Calculated properties

Task: estimate the PET-OMAD-S (machine-learned potential) result for tetragonal Cs2TlAlCl6 [P4/mmm, #123].
Answer: volume 30.6 A^3/atom